According to transition-state theory on optB88-vdW//r2SCAN+rVV10, MoO2Cl2 adsorbed on a full inhibitor layer of 1,3-dimethylimidazol-2-ylidene (bound by IMe → C5H7N2* + ½ H2; 2.6 per nm²) on clean (110) surface of molybdenum (cell footprint 1.54 nm²) (remark: not checked against measurements; the inhibitors move aside, over an unknown barrier; with estimated vibrations) has a Arrhenius activation energy of molecular desorption (400 °C) of 1.42 eV, a log10 of the rate constant of molecular desorption in s⁻¹ (250 °C) of 4.4, a log10 of the rate constant of molecular desorption in s⁻¹ (400 °C) of 7.5 and a log10 of the rate constant of molecular desorption in s⁻¹ (550 °C) of 9.5.
According to binary-encounter-Bethe (BEB) theory on Hartree-Fock orbitals with an ωB97M-V threshold, gaseous BCl2(PH3) (name: dichloro(phosphine)boron) (remark: not checked against measurements) has a peak total electron-impact ionization cross section of 13.0 Å² and an electron energy at the peak of the ionization cross section of 66 eV.
At the harmonic transition-state theory on rev-vdW-DF2 level, splitting of chemisorbed Al(CH₃)₂ClI into adsorbed Al(CH₃)₂Cl and an iodine adatom on Al-terminated Al₃Ti(110) (remark: this method missed its lab check on barriers; an adsorbate has partly split) shows a log10 of the backward rate constant in s⁻¹ (300 °C, per site at unit coverages) of 7.9.
At the scalar-relativistic ωB97M-V level, an isolated pair of neutral Al and Br atoms (lowest electronic state found, relative to the separate atoms) (remark: not checked against measurements) shows an interaction energy (1.1 Å apart) of 56.89 eV, an interaction energy (1.2 Å apart) of 37.95 eV, an interaction energy (1.3 Å apart) of 24.36 eV, an interaction energy (1.4 Å apart) of 14.70 eV, an interaction energy (1.5 Å apart) of 7.963 eV and an interaction energy (1.6 Å apart) of 3.350 eV.
According to binary-encounter-Bethe (BEB) theory on Hartree-Fock orbitals with an ωB97M-V threshold, gaseous 1,2,4,5-C6H2F4 (name: 1,2,4,5-tetrafluorobenzene) (remark: not checked against measurements) has an electron-impact ionization rate coefficient (Maxwellian electrons, kT = 2 eV) of 2.2e-16 m³/s, an electron-impact ionization rate coefficient (Maxwellian electrons, kT = 3 eV) of 1.7e-15 m³/s, an electron-impact ionization rate coefficient (Maxwellian electrons, kT = 5 eV) of 1.1e-14 m³/s and an electron-impact ionization rate coefficient (Maxwellian electrons, kT = 10 eV) of 6.6e-14 m³/s.
At the scalar-relativistic r2SCAN level, a two-atom system of uncharged O and Sr in free space (μ < 0 if Sr is δ−, lowest-energy electronic solution found) shows a dipole moment (0.15 Å apart) of 0.64 D, a dipole moment (0.2 Å apart) of 0.48 D, a dipole moment (0.25 Å apart) of -0.31 D, a dipole moment (0.3 Å apart) of -0.03 D, a dipole moment (0.35 Å apart) of 0.04 D and a dipole moment (0.4 Å apart) of 2.16 D.
At the harmonic transition-state theory on r2SCAN+rVV10//rev-vdW-DF2 level, splitting of chemisorbed SiClF₂ into adsorbed SiClF and a fluorine adatom on Si-terminated NbSi₂(10-12) (remark: the same calculation in rev-vdW-DF2 missed its lab check on barriers) shows a log10 of the forward rate constant in s⁻¹ (200 °C) of 10.3, a log10 of the forward rate constant in s⁻¹ (300 °C) of 10.7, a log10 of the forward rate constant in s⁻¹ (400 °C) of 11.0 and a log10 of the backward rate constant in s⁻¹ (300 °C, per site at unit coverages) of 12.1.
At the r²SCAN level, a free-standing 2.14 nm diameter [100] nanowire of NiAl (Pm-3m) (88 atoms per repeat, as Al44Ni44, 300 K, current along the wire) (remark: not checked against measurements; the k-mesh may miscount a channel) shows a ballistic conductance of 39.6 G₀, a ballistic conductance per cross-sectional area of 0.851 ×10¹⁵ S/m², a ratio to the bulk's ballistic conductance per area of 0.861 and a ratio to the bulk's conductivity (at the same constant relaxation time) of 0.561.
According to RPBE//rev-vdW-DF2, Ru(acac)2(ad) → Ru(CH₃C(O)CHC(CH₂)O)(acac)(ad) + H(ad) on the (10-11) face of ruthenium (acac: acetylacetonate) (remark: this method puts whole depositions too far uphill) has a reaction energy (each species adsorbed separately) of -0.39 eV.
At the r2SCAN+rVV10 level, coherently strained Ru on Re(0001) (2 monolayers) shows a work function of 5.03 eV, a shortest distance from the first layer to substrate Re of 2.66 Å, a Bader charge per atom of the first layer of -0.02 e, a magnitude of the top layer's Hirshfeld spin moment per atom of 0.00 μB and a top layer's d-band centre relative to the Fermi level of -1.46 eV.
According to HSE06 on r2SCAN geometries, a Zn atom (bonded to 4 O; to 5 O without the defect; 2.64 Å from the defect) at interstitial H (charge -1; as H on metal; nearest metals In at 1.8 Å, In at 2.1 Å, Zn at 2.6 Å, Ga at 3.1 Å and In at 3.2 Å) in non-crystalline In–Ga–Zn oxide with [In]:[Ga]:[Zn] = 3:1:2 (remark: such values missed their lab check; a learned potential made the glass; usually not the lowest form at this charge) has a quadrupole coupling C_Q of ⁶⁷Zn of -28.5 MHz.
At the ωB97M-V//r2SCAN+rVV10 level, the ligand transfer F* + Hhfac → hfac* + HF, which hands hfac to a top Al atom (originally bonded to 6 F) on α-AlF3(01-12) at its sixfold site (1.92 nm² cell) (remark: not checked against measurements) shows an adsorption energy before reaction (negative if bound) of -1.78 eV, a reaction energy (from the separated reactants to the separated products) of -1.03 eV, a reaction energy (from the separated reactants to the adsorbed products, before desorption) of -2.10 eV, a desorption energy of the gaseous product of 1.07 eV and a reaction energy (from the separated reactants to the separated products, in the surface's lowest form found) of -1.20 eV.
According to r²SCAN, a hydroxyl's O at interstitial H (charge +1) in amorphous Ga-Zn oxide (Ga:Zn = 1:1) (remark: such values missed their lab check; a learned potential made the glass; some sites include a lasting rearrangement of the glass) has a size of the quadrupole coupling C_Q of ¹⁷O (mean over 7 sites) of 5.71 MHz, a size of the quadrupole coupling C_Q of ¹⁷O (lowest of 7 sites) of 4.23 MHz, a size of the quadrupole coupling C_Q of ¹⁷O (highest of 7 sites) of 7.25 MHz and a scatter (1σ) of the size of the quadrupole coupling C_Q of ¹⁷O (over 7 sites) of 1.05 MHz.
According to HISS, oxygen vacancy near the a-Al₂O₃/a-In₃GaZn₂O₈ interface (0.6 Å deep in the a-In₃GaZn₂O₈ layer measured from interface 2, bonded to 1 Al, 1 Ga and 1 In) (remark: one site in one model; shallow levels aren't counted; a lower structure may be missing) has a stable charge across the gap of amorphous In3GaZn2O8 of 2 e.
According to HSE, B on Ge's site next to interstitial H in zinc-blende SiGe (F-43m) (an ordered alloy, charge -1, spin 1/2, about C3v symmetry, nucleus: B with 1 H at 1.32 Å and 3 Si at 2.05 Å, part of the defect, 3.06 Å from the atom with the most spin) (remark: this charge is never the stable one; probably depends on the cell's size; in a test radical the isotropic part was over 25% off the all-electron value) has an isotropic ¹¹B hyperfine coupling a of 72.2 MHz and an axial ¹¹B hyperfine coupling b (A∥ = a + 2b) of 7.54 MHz.
At the r2SCAN on r2SCAN+rVV10 geometries level, an In atom (bonded to 3 N of the surface) of reacted InMe3 (split into In (on N) and 3 × CH3 (on Si)) on β-Si₃N₄ (0001) surface without adsorbates (coverage = 0.67/nm2) (remark: the surface is metastable, as it has a lower form; other products may be lower) shows a Bader charge of In (ground state) of 1.56 e, a Bader charge of In (with the core hole, counting its charge) of 1.89 e and an adsorbate's gain of Bader electrons with the core hole (which overstates the charge transfer) of 0.57.
According to GGA-PBEsol, Mg-doped polar orthorhombic HfO₂ (Pca2₁) with Mg on 3.12% of cation sites and charge-compensating vacancies on 1.56% of O sites (in-plane cell vectors of the polar phase's (111) plane scaled by +3% biaxial strain, own orientation of lowest energy, one special quasi-random Hf₃₁MgO₆₃ cell) (remark: not checked against measurements) has a shortest edge of the pseudocubic cell of 5.082 Å, a middle edge of the pseudocubic cell of 5.094 Å and a longest edge of the pseudocubic cell of 5.295 Å.
At the r2SCAN+rVV10 level, the band of the umbrella of GeH3 bonded to Si (one mode per cell) at the reacting site after the step GeH4(g) → GeH3* + H* (at an adatom and the nearest rest atom (bare Si and bare Si)) on clean Si(111)-2×2 with adatoms (cell covering 1.5 square nanometres) (remark: not checked against measurements; this method's intensities are noisy on Si and Ge, and weak ones by twofold or more; the product may have lower forms) shows an infrared intensity (per cell, field normal to the surface) of 180 km/mol.
At the r2SCAN+rVV10 level, one He atom in amorphous Ga2O3 (at one cell's bottleneck, in a ring of 5 Ga and 5 O atoms, centred 1.43 Å from the nearest atom of the undisturbed glass, closest contact He to O 2.12 Å, at the transition state) (remark: a learned potential made the glass; bonds of the glass change) shows a harmonic wavenumber of the guest with the glass held still (highest mode) of 630 cm-1 and a harmonic wavenumber of the guest with the glass held still (2nd highest mode) of 540 cm-1.
At the PBEsol + a Boltzmann size-effect model level, body-centered cubic Nb (no grain boundaries, completely diffuse surface scattering, orientation average) (remark: not checked against measurements) shows a square-wire resistivity at 295 K (5 nm wide) of 23.3 μΩ cm, a square-wire resistivity at 295 K (10 nm wide) of 19.4 μΩ cm, a square-wire resistivity at 295 K (20 nm wide) of 17.5 μΩ cm and a square-wire resistivity at 295 K (50 nm wide) of 16.5 μΩ cm.
According to transition-state theory on optB88-vdW//r2SCAN+rVV10, MoCl5 adsorbed on a full inhibitor layer of 3-hexyne (bound by hexyne → C6H9* + ½ H2; 3.0 per nm²) on clean (111) surface of platinum (cell footprint 1.67 nm²) (remark: not checked against measurements; each molecule is taken to wait as the bound ion; the adsorbed precursor is ionized, so this holds only at about one per cell; with estimated vibrations) has a Arrhenius activation energy of molecular desorption (400 °C) of 1.51 eV, a log10 of the rate constant of molecular desorption in s⁻¹ (250 °C) of 2.2, a log10 of the rate constant of molecular desorption in s⁻¹ (400 °C) of 5.5 and a log10 of the rate constant of molecular desorption in s⁻¹ (550 °C) of 7.6.
According to rev-vdW-DF2, detachment of acac from SiH₃ in SiH₃OC(CH₃)(CHC(CH₃)(O))* on Ir(111), with both fragments remaining adsorbed (acac: acetylacetonate) (remark: this method missed its lab check; the path may rise further; the barrier may be far too high, as the path may not begin at the reactant's lowest pose; it probably has a faster way to split; only an estimate, as no saddle converged; further bonds break past the saddle) has an energy of the transition state relative to the gas-phase reactant of -0.91 eV.
According to r²SCAN, Pca2₁ Hf₀.₅Zr₀.₅O₂ with 6.25% Si on the cation sites (in-plane cell vectors of the polar phase's (111) plane scaled by -2% biaxial strain, own orientation of lowest energy, one special quasi-random Hf₁₅Zr₁₅Si₂O₆₄ cell) (remark: not checked against measurements) has a theoretical band gap (counting any defect levels) of 4.59 eV.
At the HSE06 on r2SCAN+rVV10 geometries level, o-ZrO₂ (Pca2₁, polar) with 1.56% of O sites vacant and uncompensated (epitaxial (111) film, in-plane biaxial strain of +2%, Zr₃₂O₆₃ supercell) (remark: not checked against measurements) shows a theoretical band gap (counting any defect levels) of 2.20 eV.
According to r²SCAN, Mg on In's site in ZnInGaO4 (R3m) (ordered model, charge +1) has an on-site force constant of Mg (softest direction) of 5.2 eV/Å², an on-site force constant of Mg (intermediate direction) of 13.2 eV/Å² and an on-site force constant of Mg (stiffest direction) of 13.6 eV/Å².
According to PBE0-D3(BJ)//ωB97X-D3(BJ), gas-phase negative ion formation via e⁻ + MoOClI → MoClI⁻ + O (remark: not checked against measurements) has a thermochemical threshold energy at 0 K of 3.77 eV.
According to r²SCAN, the tetragonal polymorph of ZrO₂ (P42/nmc) with silicon replacing 6.25% of the host cations (in-plane cell vectors of the polar phase's (001) plane scaled by +1% biaxial strain, own orientation of lowest energy, one special quasi-random Zr₃₀Si₂O₆₄ cell) (remark: not checked against measurements; the tetragonal cell is distorted, and is tetragonal only on average) has a theoretical band gap (counting any defect levels) of 4.57 eV.
According to r2SCAN+rVV10, atomic oxygen at the coherent boundary between (111)-oriented Cu and two-layer h-BN (Γ = 1/0.66 atoms/nm², 1:1 interface supercell, twisted by 0°, BN lattice strained 0.7% and 0.7%) (remark: not checked against measurements; an idealized interface, with no sites tried inside the BN; includes a transfer of charge that parted faces wouldn't have) has a free-surface segregation energy from an interstitial site in bulk Cu (negative if bound) (solute on the BN fracture surface) of 1.17 eV.
At the PBEsol + non-self-consistent spin-orbit coupling on rescaled r2SCAN geometries level, WSi₂ (I4/mmm) (remark: not checked against measurements) shows a bulk ballistic conductance per area at 300 K (along [100]) of 0.131 ×10¹⁵ S/m².
According to B3LYP-D4/C-PCM with no outer waters, the aqueous [NiCl₃(OH)(H₂O)]²⁻ ion (distorted trigonal bipyramidal, triplet) (remark: a species may have a lower form) has a O-H bond length of the most positive H of 0.973 Å, a zero-point energy of 102.7 kJ/mol and a coordination number of Ni of 5.
At the HISS level, ruthenium incorporated on the gallium sublattice in 3C-GaP (μ_tot(q = +1) = 0 μB, μ_tot(q = 0) = 1 μB) (remark: such values missed their lab check) shows a vertical emission energy if radiative (electron capture at charge +1) of 1.42 eV, a vertical photoionization energy (electron release from charge 0) of 1.88 eV, a vertical emission energy if radiative (hole capture at charge 0) of 0.66 eV and a vertical photoionization energy (hole release from charge +1) of 1.12 eV.
According to PBEsol + non-self-consistent spin-orbit coupling on rescaled r2SCAN geometries, a freestanding (100) thin film (t = 0.41 nm) of Au (Fm-3m) (thickness 2 ML, temperature 300 K, current direction [011]) (remark: not checked against measurements) has a ballistic conductance per width of 5.37 G₀/nm, a ballistic conductance per cross-sectional area of 1.02 ×10¹⁵ S/m², a ratio to the bulk's ballistic conductance per area of 1.11 and a ratio to the bulk's conductivity (at the same constant relaxation time) of 1.15.